cubic Y2O3, complex formed by an O-site vacancy and a Ge substitutional on Y, most stable geometry for each charge state by r²SCAN (remark: not checked against measurements) -> lowest principal value of the elastic dipole (positive if it expands the crystal) (charge +1, Fermi level at the valence band top) -9.5 eV, middle principal value of the elastic dipole (positive if it expands the crystal) (charge +1, Fermi level at the valence band top) -5.2 eV, highest principal value of the elastic dipole (positive if it expands the crystal) (charge +1, Fermi level at the valence band top) -2.8 eV
amorphous mixed oxide of indium, gallium and zinc in the atomic proportions 10:1:1, Zn atom (bonded to 4 O at 1.95 to 2.12 Å), no defects, quench #5 by r²SCAN (remark: such values missed their lab check; a learned potential made the glass) -> quadrupole coupling C_Q of ⁶⁷Zn -23.9 MHz, field-gradient asymmetry η 0.43
BHOC(CH3)(CHC(CH3)(O))(a) → BOC(CH3)(CHC(CH3)(O))(a) + H(a) on platinum(111) by harmonic transition-state theory on optB88-vdW//rev-vdW-DF2 (remark: the same calculation in rev-vdW-DF2 missed its lab check on barriers; the saddle has no imaginary mode on a rigid slab) -> log10 of the forward rate constant in s⁻¹ (200 °C) 12.0, log10 of the forward rate constant in s⁻¹ (300 °C) 12.2, log10 of the forward rate constant in s⁻¹ (400 °C) 12.3, log10 of the backward rate constant in s⁻¹ (300 °C, per site at unit coverages) 7.3
Ru(10-10) with 1.1 F/nm² on the terrace, etch step *RuO3 + *F → RuO3F(g) (the Ru is an adatom, and takes F from the terrace), periodic surface cell, 0.92 nm² in area by rev-vdW-DF2//r²SCAN+rVV10 (remark: not checked against measurements; its electronic state is in doubt; r2SCAN+rVV10's magnetism here may be an artefact; the initial surface has a lower form; the open-shell product is less sure) -> reaction energy (to the separated products) 7.12 eV
B2H6/GaAs(110) adsorption system with a bare substrate, molecular adsorption, coverage 0.74 nm⁻² by r²SCAN+rVV10 -> deformation energy of the surface 0.01 eV, deformation energy of the adsorbate 0.02 eV, interaction energy of the deformed adsorbate and surface -0.37 eV, nonlocal dispersion term of the adsorption energy -0.17 eV
α-Al2O3 [R-3c], Hf on Al's site next to Y on Al's site, in its lowest form at each charge by r²SCAN (remark: not checked against measurements) -> transition level above valence band (+1/0) 5.65 eV, pressure coefficient of the transition level's height above the valence band (+1/0) 13 meV/GPa, pressure coefficient of the transition level's depth below the conduction band (+1/0) 37 meV/GPa
h-BN, Mg substitutional on B, at the measured lattice, charge +1, spin 1, about C3v symmetry, nucleus: B with 3 N at 1.44 Å, 3.75 Å from the atom with the most spin, mean of 6 alike by r²SCAN on HSE06 geometries (remark: in a test radical the isotropic part was over 25% off the all-electron value) -> isotropic ¹¹B hyperfine coupling a 1.42 MHz, axial ¹¹B hyperfine coupling b (A∥ = a + 2b) 0.52 MHz
aqueous cleavage of the Si-Si bond of SiH(OSiH3)2-SiH3 (a cluster model of silicon's native oxide) by water (helped by NH3), 3 additional explicit water molecules, 1 M etchant, associative mechanism by B3LYP-D4/C-PCM (remark: this method missed its lab check) -> Gibbs energy rise at 25 °C (between the two points that set ωB97M-V's barrier) 58.1 kJ/mol